DFT results

Calculations on a Si substitutional on Se (site 4 of 4) in 4H-niobium(IV) selenide (P-6m2) (12.5% Si substitution) with LDA yield a near-Fermi-level density of states (DOS, window half-width ≈ 0.4 eV) of 0.599 states/eV per atom. Calculations on a neutral missing Nb atom in Nb-Ni compound NbNi5 (F-43m) (24-atom host supercell) with r²SCAN+rVV10 yield a near-Fermi-level density of states (DOS, window half-width ≈ 0.4 eV) of 1.250 states/eV per atom. Calculations on a Zn substitutional on Ta in 1T-tantalum disulphide (11.1% Zn substitution) with r²SCAN+D3(BJ) yield a near-Fermi-level density of states (DOS, window half-width ≈ 0.4 eV) of 0.376 states/eV per atom. Calculations on a neutral missing O atom in K2ScRuO6 (potassium scandium ruthenium oxide) (Fm-3m) (40-atom host supercell) with mBEEF yield a near-Fermi-level density of states (DOS, window half-width ≈ 0.4 eV) of 0.484 states/eV per atom. With HISS, we obtain for MnNi2Al3 (P4/mmm) a near-Fermi-level density of states (DOS, window half-width ≈ 0.4 eV) of 0.249 states/eV per atom, a spin polarization near the Fermi level of 0.75 % and a highest spin magnetic moment among all atomic sites of 4.296 Bohr magnetons. With r²SCAN+SOC, we obtain for the Ti-Ir-Co compound TiIrCo2 (P4/mmm) a near-Fermi-level density of states (DOS, window half-width ≈ 0.4 eV) of 0.985 states/eV per atom. Calculations on a Cl substitutional on S (site 4 of 4) in TaWV2S8 (tantalum tungsten vanadium sulfide) (P-6m2) (1-in-24 replacement) with r²SCAN+D3(BJ) yield a near-Fermi-level density of states (DOS, window half-width ≈ 0.4 eV) of 0.444 states/eV per atom, a spin polarization near the Fermi level of -25.50 %, a total spin moment per cell of 7.515 Bohr magnetons and a highest spin magnetic moment among all atomic sites of 1.022 Bohr magnetons. Calculations on a Na substitutional on Al in B8 aluminium arsenide (2.78% Na substitution) with PBEsol+D3(BJ) yield a near-Fermi-level density of states (DOS, window half-width ≈ 0.4 eV) of 0.284 states/eV per atom. With HISS, we obtain for a La substitutional on Y in Y-Ir-Pt-Al compound Y2IrPt3Al4 (P-4m2) (1-in-8 replacement) a near-Fermi-level density of states (DOS, window half-width ≈ 0.4 eV) of 0.422 states/eV per atom. With r²SCAN, we obtain for a Ti substitutional on Y (6-fold site) in Y-Co-Ga compound YCo3Ga2 (P6/mmm) (1-in-6 replacement) (remark: doubtful) a near-Fermi-level density of states (DOS, window half-width ≈ 0.4 eV) of 0.623 states/eV per atom, a spin polarization near the Fermi level of -28.52 %, a total spin moment per cell of 20.6 Bohr magnetons and a highest spin magnetic moment among all atomic sites of 1.892 Bohr magnetons. Calculations on a Ta substitutional on Ti in epsilon-dititanium nitride (1-in-16 replacement) with PBEsol yield a near-Fermi-level density of states (DOS, window half-width ≈ 0.4 eV) of 0.490 states/eV per atom. With OFR2, we obtain for the Co-Al-Ga compound Co5Al2Ga4 (Imm2) a near-Fermi-level density of states (DOS, window half-width ≈ 0.4 eV) of 0.483 states/eV per atom. Calculations on a neutral Ge-on-Al antisite (next to 3 Ge and 1 Pt) in Y2PtAl6Ge4 (R-3m) (52-atom cell) with PBEsol yield a near-Fermi-level density of states (DOS, window half-width ≈ 0.4 eV) of 0.276 states/eV per atom. With r²SCAN, we obtain for Zr3SnN (zirconium tin nitride) (Cmcm) a near-Fermi-level density of states (DOS, window half-width ≈ 0.4 eV) of 0.467 states/eV per atom. With LDA, we obtain for an O substitutional on N in W2NCl8 (P-1) (1-in-4 replacement) a near-Fermi-level density of states (DOS, window half-width ≈ 0.4 eV) of 0.650 states/eV per atom. With HSE12s, we obtain for a neutral missing Sr atom in Sr-Mg-Zn-In compound SrMg2Zn2In2 (R-3m) (49-atom host supercell) a near-Fermi-level density of states (DOS, window half-width ≈ 0.4 eV) of 0.276 states/eV per atom.